First-principles data

| Compound | System | Functional | Remark | Result |
|---|---|---|---|---|
| Y,Ce-codoped polar orthorhombic (Pca2_1) ZrO2 with Y on 6.25% and Ce on 3.12% of the cation sites and compensating vacancies on 1.56% of the O sites | σ = 0, Zr29Y2CeO63 SQS (one configuration), homogeneous P reversal through Pbcm, O anions traversing the metal planes | DFT-LDA | not checked against measurements | switching barrier 136.7 meV per formula unit; energy of the reversed state relative to the start, with the dopants left in place 13.4 meV per formula unit; spontaneous polarization (half the charge switched along c) 68.6 μC/cm² |
| polar Pca2₁ ZrO2 with cation-site fractions of 6.25% Ga and 6.25% Ta | σ = 0, Zr28Ga2Ta2O64 SQS (one configuration), homogeneous P reversal through Pbcm, O anions traversing the metal planes | DFT-LDA | not checked against measurements | switching barrier 123.2 meV per formula unit; energy of the reversed state relative to the start, with the dopants left in place 3.0 meV per formula unit; spontaneous polarization (half the charge switched along c) 71.0 μC/cm² |
| magnesium-doped wurtzite ZnO (16.7% of cation sites) | ε = -1% (biaxial), (0001) film, Zn40Mg8O48 SQS supercell, collective wurtzite-to-wurtzite inversion via the layered-hexagonal geometry | HSE06 on r2SCAN+rVV10 geometries | not checked against measurements | switching barrier 315.5 meV per formula unit |
| polar orthorhombic (Pca21) HfO2 with Ca on 3.12% of the cation sites and compensating vacancies on 1.56% of the O sites | (001) film at -3% biaxial strain, one quasi-random Hf31CaO63 cell, lowest unconstrained path found for polarization reversal in 32 formula units | r2SCAN+rVV10 | not checked against measurements; the path passes a structure below both polar states | switching barrier 25.9 meV per formula unit |
| polar orthorhombic (Pca21) ZrO2 with Al on 6.25% of the cation sites and F on 3.12% of the anion sites | stress-free, one quasi-random Zr30Al2O62F2 cell, uniform polarization reversal with oxygen crossing the cation planes, through Pbcm | DFT (PBEsol) | not checked against measurements | switching barrier 123.9 meV per formula unit; energy of the reversed state relative to the start, with the dopants left in place 5.5 meV per formula unit; spontaneous polarization (half the charge switched along c) 70.8 μC/cm² |
| polar orthorhombic (Pca21) HfO2 with Ce on 12.5% of the cation sites | stress-free, one quasi-random Hf28Ce4O64 cell, uniform polarization reversal with oxygen crossing the cation planes, through Pbcm | r2SCAN+rVV10 | not checked against measurements | switching barrier 161.8 meV per formula unit; energy of the reversed state relative to the start, with the dopants left in place -0.3 meV per formula unit; spontaneous polarization (half the charge switched along c) 71.2 μC/cm² |
| gallium-doped wurtzite Al0.83Sc0.17N (8.33% of cation sites) | zero stress, single Al36Sc8Ga4N48 SQS, lowest-energy unconstrained switching path found, 48 f.u. reversed | r2SCAN meta-GGA | not checked against measurements | switching barrier 75.4 meV per formula unit |
| polar orthorhombic (Pca21) HfO2 with Sc on 12.5% of the cation sites and F on 6.25% of the anion sites | mechanically free, single SQS configuration Hf28Sc4O60F4, uniform polarization flip, spacer layers turn polar and polar layers turn into spacers | HSE06 on r2SCAN+rVV10 geometries | not checked against measurements; may be too low, as this method's own top may lie elsewhere; another path to the same state is lower | switching barrier 72.1 meV per formula unit |
| polar orthorhombic (Pca21) Hf0.5Zr0.5O2 with Ba on 3.12% of the cation sites and compensating vacancies on 1.56% of the O sites | zero stress, single Zr16Hf15BaO63 SQS, lowest-energy unconstrained switching path found, 32 f.u. reversed | DFT (PBEsol) | not checked against measurements | switching barrier 51.1 meV per formula unit |
| wurtzite ZnO with Na on 16.7% of the cation sites and Al on 16.7% of the cation sites | stress-free, one quasi-random Zn32Na8Al8O48 cell, uniform polarization reversal through the layered hexagonal structure | DFT-LDA | not checked against measurements | switching barrier 64.0 meV per formula unit; energy of the reversed state relative to the start, with the dopants left in place -4.3 meV per formula unit; spontaneous polarization (half the charge switched along c) 85.1 μC/cm² |
| polar orthorhombic (Pca21) Hf0.5Zr0.5O2 with Ti on 6.25% of the cation sites | (111) thin film, -1% epitaxial strain, one Hf15Zr15Ti2O64 SQS supercell, lowest unconstrained path found for ferroelectric switching of 32 f.u. | HSE06 on r2SCAN+rVV10 geometries | not checked against measurements | switching barrier 39.2 meV per formula unit |
| polar orthorhombic (Pca21) HfO2 with Mg on 3.12% of the cation sites and compensating vacancies on 1.56% of the O sites | uniform cation-plane-crossing switching path through Pbcm (oxygen crosses), (111) film, ε_biax = 0%, one quasirandom Hf31MgO63 cell | DFT (PBEsol) | not checked against measurements | switching barrier 162.6 meV per formula unit; energy of the reversed state relative to the start, with the dopants left in place 0.0 meV per formula unit; spontaneous polarization (half the charge switched along c) 66.6 μC/cm² |
| wurtzite Al0.67Sc0.33N with B on 16.7% of the cation sites | (0001) film at +2% biaxial strain, one quasi-random Al24Sc16B8N48 cell, uniform polarization reversal through the layered hexagonal structure | r2SCAN+rVV10 | not checked against measurements | switching barrier 210.5 meV per formula unit; energy of the reversed state relative to the start, with the dopants left in place 56.1 meV per formula unit |
| polar orthorhombic (Pca21) HfO2 with Lu on 12.5% of the cation sites and compensating vacancies on 3.12% of the O sites | zero stress, single Hf28Lu4O62 SQS, lowest-energy unconstrained switching path found, 32 f.u. reversed | r2SCAN meta-GGA | not checked against measurements | switching barrier 34.5 meV per formula unit |
| polar orthorhombic (Pca21) HfO2 with Te on 12.5% of the cation sites | zero stress, single Hf28Te4O64 SQS, lowest-energy unconstrained switching path found, 32 f.u. reversed | DFT-LDA | not checked against measurements | switching barrier 61.0 meV per formula unit |
| polar Pca2₁ ZrO2 with cation-site fractions of 6.25% Y and 6.25% Ta | (001) thin film, in-plane biaxial strain -2%, one Zr28Y2Ta2O64 quasirandom supercell, homogeneous ferroelectric switching along the polar/spacer layer-exchange path | DFT (PBEsol) | not checked against measurements | switching barrier 37.7 meV per formula unit; energy of the reversed state relative to the start, with the dopants left in place -1.8 meV per formula unit; spontaneous polarization (half the charge switched along c) 60.2 μC/cm² |
| wurtzite-type AlN with Sc substituting 33.3% of the cations in c-axis-oriented columns | free of stress, Al32Sc16N48 per cell, coherent 180° polarization switching through the hexagonal layered form | HSE06 on r2SCAN+rVV10 geometries | not checked against measurements | switching barrier 104.1 meV per formula unit |
| polar orthorhombic (Pca21) Hf0.5Zr0.5O2 with Ce on 18.8% of the cation sites | zero stress, single Hf13Zr13Ce6O64 SQS, lowest-energy unconstrained switching path found, 32 f.u. reversed | HSE06 on r2SCAN+rVV10 geometries | not checked against measurements | switching barrier 20.0 meV per formula unit |
| polar orthorhombic (Pca21) HfO2 with Sn on 3.12% of the cation sites | σ = 0, Hf31SnO64 SQS (one configuration), homogeneous P reversal through Pbcm, O anions traversing the metal planes | DFT (PBEsol) | not checked against measurements | switching barrier 169.7 meV per formula unit; energy of the reversed state relative to the start, with the dopants left in place 0.1 meV per formula unit; spontaneous polarization (half the charge switched along c) 68.4 μC/cm² |
| polar orthorhombic (Pca21) ZrO2 with Co on 3.12% of the cation sites and compensating vacancies on 1.56% of the O sites | σ = 0, Zr31CoO63 SQS (one configuration), homogeneous P reversal through Pbcm, O anions traversing the metal planes | r2SCAN meta-GGA | not checked against measurements | switching barrier 135.2 meV per formula unit; energy of the reversed state relative to the start, with the dopants left in place 0.0 meV per formula unit; spontaneous polarization (half the charge switched along c) 67.1 μC/cm² |
| polar orthorhombic (Pca21) Hf0.5Zr0.5O2 with Al on 6.25% of the cation sites and compensating vacancies on 1.56% of the O sites | (111) thin film, in-plane biaxial strain +2%, one Hf15Zr15Al2O63 quasirandom supercell, homogeneous ferroelectric switching along the polar/spacer layer-exchange path | r2SCAN+rVV10 | not checked against measurements; the saddle didn't fully converge; the band's highest image may be no saddle; another path to the same state is lower | switching barrier 54.9 meV per formula unit |
| wurtzite GaN with Sc on 50% of the cation sites, with the dopants confined to every second basal plane | stress-free, Ga24Sc24N48 cell, uniform polarization reversal through the layered hexagonal structure | DFT (PBEsol) | not checked against measurements | switching barrier 88.0 meV per formula unit; energy of the reversed state relative to the start, with the dopants left in place 0.2 meV per formula unit |
| polar Pca2₁ Hf0.5Zr0.5O2 with cation-site fractions of 12.5% In and 12.5% Nb | zero stress, single Hf12Zr12In4Nb4O64 SQS, lowest-energy unconstrained switching path found, 32 f.u. reversed | r2SCAN meta-GGA | not checked against measurements | switching barrier 37.6 meV per formula unit |
| lanthanum-doped wurtzite Al0.83Sc0.17N (8.33% of cation sites) | σ = 0, Al36Sc8La4N48 SQS (one configuration), homogeneous P reversal, wurtzite → h-BN-like → inverted wurtzite | r2SCAN+rVV10 | not checked against measurements | switching barrier 209.7 meV per formula unit; energy of the reversed state relative to the start, with the dopants left in place 6.8 meV per formula unit; spontaneous polarization (half the charge switched along c) 116.2 μC/cm² |
| scandium-doped wurtzite GaN (41.7% of cation sites) | ε = -1% (biaxial), (0001) film, Ga28Sc20N48 SQS supercell, collective wurtzite-to-wurtzite inversion via the layered-hexagonal geometry | r2SCAN+rVV10 | not checked against measurements | switching barrier 319.6 meV per formula unit; energy of the reversed state relative to the start, with the dopants left in place -1.6 meV per formula unit |
| Zn/Si co-substituted wurtzite AlN with cation-site fractions of 8.33% Zn and 8.33% Si | (0001) thin film, +3% epitaxial strain, one Al40Zn4Si4N48 SQS supercell, lowest unconstrained path found for ferroelectric switching of 48 f.u. | DFT (PBEsol) | not checked against measurements | switching barrier 73.9 meV per formula unit |
| polar orthorhombic (Pca21) ZrO2 with Ce on 9.38% of the cation sites | stress-free, one quasi-random Zr29Ce3O64 cell, lowest unconstrained path found for polarization reversal in 32 formula units | DFT-LDA | not checked against measurements | switching barrier 17.7 meV per formula unit |
| Mg/Si co-substituted wurtzite AlN with cation-site fractions of 8.33% Mg and 8.33% Si | zero stress, single Al40Mg4Si4N48 SQS, lowest-energy unconstrained switching path found, 48 f.u. reversed | DFT (PBEsol) | not checked against measurements | switching barrier 84.3 meV per formula unit |
| wurtzite-type GaN containing Si at 6.25% of cation sites and charge-balancing cation vacancies at 2.08% of cation sites | σ = 0, Ga44Si3N48 SQS (one configuration), homogeneous P reversal, wurtzite → h-BN-like → inverted wurtzite | r2SCAN+rVV10 | not checked against measurements | switching barrier 459.8 meV per formula unit; energy of the reversed state relative to the start, with the dopants left in place -0.1 meV per formula unit; spontaneous polarization (half the charge switched along c) 136.0 μC/cm² |
| HfO2 in space group Pca2₁ (No. 29) | (001) thin film, +2% biaxial misfit strain, collective polarization reversal passing through the tetragonal structure | r2SCAN+rVV10 | not checked against measurements; the tetragonal structure is no minimum here, so the path may pass by others | switching barrier 84.6 meV per formula unit; spontaneous polarization (half the charge switched along c) 46.4 μC/cm² |
| Ca/Zr co-substituted wurtzite Al0.75Sc0.25N with cation-site fractions of 4.17% Ca and 4.17% Zr | σ = 0, Al32Sc12Zr2Ca2N48 SQS (one configuration), homogeneous P reversal, wurtzite → h-BN-like → inverted wurtzite | DFT-LDA | not checked against measurements | switching barrier 65.1 meV per formula unit; energy of the reversed state relative to the start, with the dopants left in place 17.7 meV per formula unit; spontaneous polarization (half the charge switched along c) 108.0 μC/cm² |
| ferroelectric orthorhombic phase of HfO2 with 6.25% Ce on cation sites, the dopants filling neighbouring cation layers perpendicular to [010] one after another | free of stress, Hf30Ce2O64 per cell, coherent 180° polarization switching through the tetragonal (t) phase | r2SCAN meta-GGA | not checked against measurements | switching barrier 73.9 meV per formula unit; energy of the reversed state relative to the start, with the dopants left in place -0.1 meV per formula unit; spontaneous polarization (half the charge switched along c) 49.9 μC/cm² |